Simulation summary

Cd₂OS [P3m1] by r²SCAN -> cadmium 4d occupation number per atom 9.9, EF-referenced center of mass of the occupied Cd 4d partial DOS -7.61 eV, oxygen 2p occupation number per atom 5.3, EF-referenced center of mass of the occupied O 2p partial DOS -2.52 eV, sulfur 3p occupation number per atom 5.2, EF-referenced center of mass of the occupied S 3p partial DOS -2.21 eV
CaPdSn4 [Cmmm] by r²SCAN -> palladium 4d occupation number per atom 9.3, EF-referenced center of mass of the occupied Pd 4d partial DOS -3.75 eV, tin 5s occupation number per atom 1.6, EF-referenced center of mass of the occupied Sn 5s partial DOS -7.06 eV, tin 5p occupation number per atom 2.7, EF-referenced center of mass of the occupied Sn 5p partial DOS -2.78 eV
CaSc₄Ni₅ [P4/mmm] by r²SCAN -> scandium 3d occupation number per atom 2.0, EF-referenced center of mass of the occupied Sc 3d partial DOS -2.16 eV, nickel 3d occupation number per atom 8.9, EF-referenced center of mass of the occupied Ni 3d partial DOS -1.95 eV
BaPb₂MnSe₄ [Cmcm] by r2SCAN+rVV10 -> barium 5p occupation number per atom 6.0, barium 5p band centre (filled states only, valence band top at zero) -13.40 eV, lead 6s occupation number per atom 1.9, lead 6s band centre (filled states only, valence band top at zero) -7.48 eV, lead 6p occupation number per atom 1.6, manganese 3d occupation number per atom 5.3